{"formula": "monoclinic WZnCd₂O₆", "sg": "P2₁/c, monoclinic", "case": "(010) slab, 11.0 Å film", "xc": "HSE12", "electron affinity [eV]": 3.68}
{"formula": "SrZnO2", "sg": "R-3m", "case": "(11-20) surface, 3.8 Å film", "xc": "PBEsol", "electron affinity [eV]": 2.31}
{"formula": "monoclinic InBNP", "sg": "Cm, monoclinic", "case": "(010) slab, 7.5 Å film", "xc": "PBEsol", "electron affinity [eV]": 4.17}
{"formula": "rhombohedral Zn₃Hg₂Se₂Te₃", "sg": "R3m, rhombohedral", "case": "(11-20) slab, 8.6 Å film", "xc": "LDA", "electron affinity [eV]": 4.37}
{"formula": "trigonal ZnCd₂SSe₂", "sg": "P3m1, trigonal", "case": "(11-20) slab, 4.1 Å film", "xc": "PBEsol", "electron affinity [eV]": 3.74}
{"formula": "Tl2MnGeCl6", "sg": "R-3", "case": "(10-10) surface, 8.3 Å film", "xc": "r2SCAN", "remark": "not the ground state", "electron affinity [eV]": 2.99}
{"formula": "tetragonal In₂MgPo₄", "sg": "I-42m, tetragonal", "case": "(101) slab, 5.7 Å film", "xc": "HSE06", "electron affinity [eV]": 4.19}
{"formula": "double perovskite TaYSr₂O₆", "case": "(010) slab, 11.7 Å film", "xc": "r2SCAN", "electron affinity [eV]": 1.80}
{"formula": "trigonal Na₂K₃RbAs₂", "sg": "P3m1, trigonal", "case": "(11-20) slab, 10.6 Å film", "xc": "r2SCAN+rVV10", "electron affinity [eV]": 2.39}
{"formula": "orthorhombic perovskite SnCdO₃", "case": "(100) slab, 8.4 Å film", "xc": "HSE06", "electron affinity [eV]": 4.87}
{"formula": "monoclinic TlKO", "sg": "C2/m, monoclinic", "case": "(010) slab, 3.6 Å film", "xc": "PBEsol", "electron affinity [eV]": 2.46}
{"formula": "rhombohedral VLa₂MgO₆", "sg": "R-3, rhombohedral", "case": "(11-20) slab, 11.1 Å film", "xc": "r2SCAN", "electron affinity [eV]": 3.64}